amorphous Si2N2O with 1.7 NH2, 3.4 OH and 3.4 NH per nm², reaction NH2* + H2S → SH* + NH3 (surface group's replacement), 1.18 nm² cell by r2SCAN+rVV10 (remark: not checked against measurements; a higher saddle may lie on the way; its edge-sharing tetrahedra may be unusually reactive; one patch of a glass that a learned potential made) => activation energy from the adsorbed state 0.47 eV, transition-state energy relative to the separated reactants 0.05 eV
H/Si0.5Ge0.5(100)-(2×1) at a coverage of one H on each dimer atom, etch step (*Ge)(*GeH)(*Si)SiH → the surface without it + SiH2(g) (SiH2 leaving, with its neighbour's H), at the Si that starts bonded to H at 1.49, Si at 2.36, Ge at 2.40 and Ge at 2.45 Å, whose 2.40 Å bond breaks, whose 2.36 Å bond breaks, whose 2.45 Å bond breaks, 1.22 nm² cell by HSE06-D3(BJ)//r2SCAN+rVV10 (remark: r2SCAN+rVV10 missed its lab check on barriers; for the first to leave a perfect terrace; one random arrangement of the alloy; the products lie above the transition state; the saddle covers only part of the step) => activation energy barrier 1.35 eV
hydroxylated α-cristobalite SiO2(101) with 4.9 single silanols per nm², reaction Al-O-H* + Hf(NMe2)4 → Al-O-Hf(NMe2)3* + HNMe2 (next cycle's ligand exchange; following O-H* + AlMe3 → O-AlMe2* + CH4 and then O-AlMe2* + H2O → O-AlMe(OH)* + CH4 and then O-AlMe(OH)* + H2O → O-Al(OH)2* + CH4; the grafted Al is bonded to one O and one OH of the surface), surface cell area 1.63 nm² by RPBE//r2SCAN+rVV10 (remark: r2SCAN+rVV10 missed its lab check on barriers; a barrierless path may exist; a higher saddle may lie on the way; a lower path may exist; other bonds change too; the starting surface has a lower form) => activation energy from the adsorbed state 0.49 eV, transition-state energy relative to the separated reactants 0.01 eV, backward barrier from the adsorbed products 0.67 eV
otherwise clean AlSb(110), reaction H* + H* → H2(g) (recombinative desorption) at two bonded surface atoms (Al-H and Sb-H), 1.61 nm² cell by r2SCAN+rVV10 (remark: this method missed its lab check on barriers) => activation energy barrier (Ea) 0.97 eV, backward barrier from the adsorbed products 0.96 eV
hydroxylated monoclinic-phase HfO2(-111) at 2.3 terminal plus 2.3 bridging OH per nm², reaction O-TiCl3* + H2O → O-TiCl2(OH)* + HCl (co-reactant's ligand exchange; following O-H* + TiCl4 → O-TiCl3* + HCl; the grafted Ti is bonded to two O of the surface), 1.31 nm² surface cell by RPBE//r2SCAN+rVV10 (remark: r2SCAN+rVV10 missed its lab check on barriers; a higher saddle may lie on the way; the barrier may be largely the molecule's release from another site; the saddle covers only part of the step) => activation energy from the adsorbed state 1.13 eV, transition-state energy relative to the separated reactants 0.34 eV
(2×1)-reconstructed Ge(100) surface with each dimer atom capped by a single H, etch step (*Ge)2(*GeH)Ge• + CH3F(g) → (*Ge)2(*GeH)GeF + CH3(g) (the dangling bond taking F from CH3F), 1.28 nm² supercell by r2SCAN+rVV10 (remark: this method missed its lab check on barriers; semilocal DFT tends to lower or remove radicals' barriers) => activation energy from the adsorbed state 1.04 eV, transition-state energy relative to the separated reactants 0.82 eV, backward barrier from the surface-bound products 1.06 eV, overall reaction barrier, taken as the greatest climb from any state to a later one on the energy profile including desorption 1.04 eV
bare α-Al2O3(0001), etch step PF3(g) → F (on 1 Al) + PF2 (on 1 Al and 1 O), with the surface's Al-O parted (PF3 breaking its P-F bond), 1.37 nm² cell by r2SCAN+rVV10 (remark: not checked against measurements) => activation energy from the adsorbed state 0.30 eV, transition-state energy relative to the separated reactants -0.53 eV, reverse activation energy 1.54 eV
clean Si(100) surface in the p(2×2) buckled-dimer reconstruction, etch step COF2(g) → COF (on 2 Si) + F (on 1 Si) (COF2 breaking its C-F bond), surface unit cell of 1.18 nm² by HSE06-D3(BJ)//r2SCAN+rVV10 (remark: not checked against measurements; the path starts from an adduct; the saddle covers only a later part of the step) => activation energy from the adsorbed state 0.54 eV, transition-state energy relative to the separated reactants -0.84 eV
clean GaAs (110), reaction Ga(CH3)3(g) → Ga(CH3)2* + CH3* (dissociative adsorption; Ga(CH3)2 goes to the Bi atom and CH3 to the Ga atom) at two bonded surface atoms (bare Ga and bare Bi), surface cell area 1.35 nm² by HSE06-D3(BJ)//r2SCAN+rVV10 (remark: r2SCAN+rVV10 missed its lab check on barriers; a barrierless path may exist) => activation energy from the adsorbed state 0.18 eV, transition-state energy relative to the separated reactants -0.55 eV, reverse activation energy 0.76 eV, max(Ej − Ei) over all states i and later states j of the reaction path 0.18 eV
otherwise H-covered Ge(110), reaction F* + H* → HF(g) (recombinative desorption) at two top atoms that face each other across a trough (Ge-F and Sn-H), 1.36 nm² cell by r2SCAN+rVV10 (remark: this method missed its lab check on barriers) => activation energy barrier (Ea) 1.18 eV, backward barrier from the adsorbed products 0.02 eV, energetic span of the reaction path, desorption included (largest rise from any state to a later one) 1.77 eV
bare GaAs(110), reaction TiCl4 → TiCl3* + Cl* (dissociative adsorption), 1.35 nm² cell by RPBE//r2SCAN+rVV10 (remark: r2SCAN+rVV10 missed its lab check on barriers) => activation energy from the adsorbed state 0.07 eV, transition-state energy relative to the separated reactants 0.49 eV, reverse activation energy 0.14 eV, max(Ej − Ei) over all states i and later states j of the reaction path 0.49 eV
NH2/NH-terminated β-Si3N4(0001) (6.0 and 6.0 nm⁻², respectively), etch step (*N)2(*NH)SiF + HF(g) + NH3(g) → (*N)(*NH)SiF2 + *NH + NH3(g) (HF breaking the Si-N back bond (to *N), with NH3 as the proton's relay), surface unit cell of 1.50 nm² by RPBE//r2SCAN+rVV10 (remark: r2SCAN+rVV10 missed its lab check on barriers; a higher saddle may lie on the way; the saddle covers only a later part of the step) => activation energy from the adsorbed state 1.39 eV, transition-state energy relative to the separated reactants 0.93 eV